Simulation summary

When the hexagonal WC (112̄0) surface (4.4 Å thick film) is calculated with GGA-PBE, the WF is 4.5 eV. As measured, WC (P-6m2) has a work function of 3.7 eV.
When the PdNiGe₂ (010) surface [P2₁/m, monoclinic] (5.3 Å thick film) is calculated with GGA-PBE, the WF is 4.4 eV.
We ran GGA-PBEsol on the TaW (010) surface [Cmm2, orthorhombic] (9.2 Å thick film) and found that its WF is 4.9 eV.
When a two-dimensional (2D) nanosheet of HfSnSe₄ is calculated with r²SCAN, the WF is 6.2 eV.
When a two-dimensional (2D) nanosheet of CuSnO₂ [P4mm, tetragonal] (number of layers: 1) is calculated with rev-vdW-DF2 (remark: doubtful), the WF is 5.1 eV.
When the (010) surface of In2GaSb3 [Imm2] (6.8 Å film) is calculated with GGA-PBEsol, the WF is 4.5 eV.
When the ZrTaMo (010) surface [Cmmm, orthorhombic] (13.9 Å thick film) is calculated with RPBE, the WF is 4.1 eV.
We ran GGA-PBE on the (0001) surface of W2Mo5 [R-3m] (6.3 Å film) and found that its WF is 3.9 eV.